Simulation summary

- amorphous InGaZnO4, Zn atom (bonded to 6 O at 1.95 to 2.27 Å), defect-free, quenched sample 7: HSE06 on r²SCAN geometries (remark: such values missed their lab check; a learned potential made the glass) ⁶⁷Zn C_Q -19.3 MHz